r2SCAN+U+rVV10 run on Fe2CrI8 [Cm] finished: total magnetic moment per atom = 0.0 μ_B/atom
r2SCAN+U run on Sr2Mn2SnO8 [C2/m] finished: total magnetic moment per atom = 0.0 μ_B/atom
r2SCAN+U run on Na2InNpCl6 [R3] finished: total magnetic moment per atom = 0.4 μ_B/atom
r2SCAN+rVV10 run on Nb3Br7Cl [P3m1] finished: total magnetic moment per atom = 0.0 μ_B/atom
r2SCAN+U run on Ba2YCo2F11 [P32] finished: total magnetic moment per atom = 0.0 μ_B/atom
DFT-r2SCAN run on Ti2NbFe9 [R-3m] finished: total magnetic moment per atom = 1.5 μ_B/atom
r2SCAN+U+rVV10 run on Cs4Mn3SnCl12 [Im-3m] finished: total magnetic moment per atom = 0.0 μ_B/atom
r2SCAN+U run on CeHg2In3Cl6 [C2/m] finished: total magnetic moment per atom = 0.1 μ_B/atom
DFT-r2SCAN run on CrMnRuGe [F-43m] finished: total magnetic moment per atom = 0.3 μ_B/atom
r2SCAN+rVV10 run on Rb2YUTe4 [P2/m] finished: total magnetic moment per atom = 0.0 μ_B/atom
DFT-r2SCAN run on Ca4Al [Ibam] finished: total magnetic moment per atom = 0.1 μ_B/atom
DFT-r2SCAN run on Co3Ni5 [Pmm2] finished: total magnetic moment per atom = 1.1 μ_B/atom